## baddeleyite-type HfO2, N_O, charge 0, spin 1/2, on the O site with 3 Hf at a mean 2.08 Å, about C1 symmetry, nucleus: Hf with 6 O at 2.04 to 2.23 Å and 1 N at 2.10 Å, 2.1 Å from the atom with the most spin
PBEsol on HSE06 geometries results
remark: this charge is never the stable one; the isotropic part lacks core polarization
isotropic hyperfine coupling constant of ¹⁷⁷Hf: -20.7 MHz
dipolar ¹⁷⁷Hf hyperfine coupling constant T (A∥ = a_iso + 2T): 0.67 MHz

## O vacancy near the interface of HfO2/SiO2 on the Si(001) substrate, 0.3 Å into the Si from interface 1, the upper (001) face of Si against SiO2, total charge 0, reaction: Si-Si + NH3 → Si-NH2 + H-Si
DFT (r2SCAN) results
remark: one path at one site in one model; not checked against measurements
ΔEIS vs. neutral site + NH3(g): -1.87 eV
transition-state energy relative to the isolated neutral site and gas-phase NH3: 1.93 eV
FS energy referenced to the separated reactants, neutral site and gas-phase NH3: 0.59 eV

## a shorted capacitor of wurtzite Al0.75Sc0.25N (0001) between Si-ended CoSi2(111) electrodes, 8 cation planes thick, ordered alloy with zigzag chains of the rarer cation, fluorite-type CoSi2 strained to fit the film, abrupt single-domain model
RPBE on r²SCAN+rVV10 geometries results
remark: the same calculation in HSE06 missed its lab check; an electrode reconstructed
n-type Schottky barrier with polarisation pointing away from the interface: 1.27 eV
electron barrier Φe at the interface with positive bound polarization charge: 1.72 eV
φBp at the interface where P points from the electrode into the film: 2.48 eV
p-type Schottky barrier with polarisation pointing towards the interface: 2.03 eV

## gas-phase conversion of TaF5 to Ta(SiH3)F4 via silylation by Si2H6 with release of SiH3F
transition-state theory with Eckart tunneling on PW6B95-D3(BJ)//ωB97X-D3(BJ) results
remark: not checked against measurements
log10 of the high-pressure-limit rate constant (cm³ molecule⁻¹ s⁻¹) at 100 °C: -27.8
log10 of the high-pressure-limit rate constant (cm³ molecule⁻¹ s⁻¹) at 200 °C: -25.0
log10 of the high-pressure-limit rate constant (cm³ molecule⁻¹ s⁻¹) at 300 °C: -23.1
log10 of the high-pressure-limit rate constant (cm³ molecule⁻¹ s⁻¹) at 400 °C: -21.8

## amorphous InGaO_x (In/Ga = 3/1), O atom (of a hydroxyl; neighbours In at 2.12 Å (which has 5 O), In at 2.28 Å (6 O), In at 2.30 Å (6 O); H at 0.987 Å; 0.99 Å from the defect) at interstitial H (charge +1; as a hydroxyl; nearest metals In at 2.4 Å, Ga at 2.7 Å, In at 2.7 Å, In at 2.8 Å and In at 2.9 Å)
LAK on r²SCAN geometries results
remark: such values missed their lab check; a learned potential made the glass
C_Q(¹⁷O): -4.79 MHz
asymmetry parameter η of the electric field gradient tensor: 0.23

## BH2 adsorbed on Ru(10-15)
rev-vdW-DF2 results
remark: this method missed its lab check
E_f (vs. BH3(g), H2(g)): -2.71 eV

## a-Al2O3-coated a-InGaZn4O7, O atom (bonded to 1 Sn at 1.97 Å, 1 In at 2.15 Å and 2 Zn at 2.15 to 2.25 Å; bonded to the added Sn; 3.6 Å into the amorphous InGaZn4O7 from the interface) at Sn on Zn's site with added H (charge +3; 3.3 Å into the amorphous InGaZn4O7 from the interface) in a stack
PBEsol ΔSCF on HSE06 geometries results
remark: atoms' shifts narrowly missed their lab check; one small model of the interface
O 1s core-level shift (CLS) referenced to the same atom in the defect-free cell: 1.31 eV
O 1s core-level shift in the initial-state approximation, with respect to the same atom in the absence of the defect: 1.30 eV
contribution of final-state screening to the oxygen 1s XPS shift compared with the same atom without the defect: 0.01 eV

## aqueous half-reaction [VOCl2(OH)(H2O)2] + H⁺ + e⁻ ⇌ [VOCl2(H2O)3]
PBE0-D3(BJ)/SMD//B3LYP-D4 with 12 explicit outer waters results
remark: the method's mean absolute error on like measurements is 0.19 V; a species may have a lower form
standard reduction potential E° versus the standard hydrogen electrode: 1.35 V

## rock-salt MgO supercell with 4 of its 16 Mg atoms replaced by Be, one quasi-random cell, (111) film clamped to the lattice of NbN, space group P1, pseudocubic axes a ≤ b ≤ c, single domain at 0 K and fixed strain
r²SCAN+rVV10 with PBEsol's Born charges and ε∞ results
remark: not checked against measurements; the rock-salt cell is probably only metastable; the rock-salt cell is far from its ideal form; for one orientation of the dopants; r2SCAN+rVV10 misses the rise in permittivity seen in real (Be,Mg)O films
effective dielectric constant perpendicular to the film plane over a ±1 MV/cm field range: 11.4
field-induced polarization perpendicular to the film at 1 MV/cm: 0.92 μC cm⁻²
out-of-plane energy storage density at 1 MV/cm: 0.46 J/cm³

## layered hexagonal (held flat) AlN with In on 16.7% of the cation sites, clamped to the wurtzite phase's (0001) plane at -3% biaxial strain, one quasi-random Al40In8N48 cell
HSE06 on r²SCAN+rVV10 geometries results
remark: not checked against measurements
valence-band maximum (VBM) position vs. that of the WZ film, with energies lined up at the anions: 0.40 eV
conduction-band minimum (CBM) position vs. that of the WZ film, with energies lined up at the anions: -0.75 eV

## amorphous InGaZnO_x (In/Ga/Zn molar ratio 10/1/1), In atom (bonded to 6 O; 3.98 Å from the defect) at interstitial H (charge -1; as a hydroxyl; nearest metals In at 2.6 Å, In at 2.6 Å, In at 2.8 Å, In at 2.9 Å and In at 3.0 Å)
DFT (r2SCAN) results
remark: such values missed their lab check, which had only other elements; a learned potential made the glass; it may ionize in a larger cell; metals trap two of the electrons, and in HSE06 such forms are almost never as stable as charge +1; includes a lasting rearrangement of the glass
¹¹⁵In NMR quadrupolar coupling parameter C_Q: -114 MHz
asymmetry parameter η of the electric field gradient tensor: 0.50

## Pt (space group Fm-3m), freestanding nanowire (growth direction [100], diameter 1.25 nm), 32 atoms per repeat, 300 K, current along the wire, by projection on atomic spheres
DFT (PBEsol) results
fraction of the ballistic conductance carried by undercoordinated atoms: 65.0 %

## clean (100)-oriented TiN surface, C atom (bonded to O and 2 C) of intact adsorbed hexafluoroacetylacetone (enol), coverage 0.86 per nm²
PBEsol ΔSCF on r²SCAN+rVV10 geometries results
remark: not checked against measurements; at best metastable, as a reacted form is lower
core-level C 1s binding-energy shift (relative to C bonded to O and 2 C in gaseous Hhfac, 1.23, 1.43 and 1.54 Å from its heavy neighbours, after adding the adsorbate-free surface's work function): -5.17 eV

## amorphous GaZnO_x (Ga/Zn = 1/1), O atom (neighbours Ga at 1.86 Å (which has 4 O), Ga at 1.87 Å (4 O), Zn at 2.01 Å (4 O); 2.56 Å from the defect) at interstitial H (charge 0; as H on metal; nearest metals Zn at 1.7 Å, Zn at 2.0 Å, Ga at 3.0 Å, Ga at 3.1 Å and Ga at 3.1 Å)
DFT (r2SCAN) results
remark: a learned potential made the glass; this form is never the stable one in HSE06
atomic s spin population ρs in the PAW sphere: 0.006 electrons
spin-up minus spin-down p occupancy of the atom's PAW sphere: 0.084 electrons

## reduced-density amorphous InGaZnO4 (ρ = 5.24 g cm⁻³), O atom (neighbours Ga at 1.85 Å (which has 4 O), Ga at 1.91 Å (5 O), Ga at 1.92 Å (4 O)), defect-free, quenched sample 2
LAK ΔSCF on r²SCAN geometries results
remark: not checked against measurements; a learned potential made the glass
O 1s core-level binding energy shift relative to the O average in the defect-free film: 0.72 eV

## gas-phase dissociative electron attachment e⁻ + SnMe2(NMe2) → SnMe(NMe2) + CH3⁻
r²SCAN-D4//ωB97X-D3(BJ) results
remark: not checked against measurements
thermodynamic threshold energy at 0 K: 1.30 eV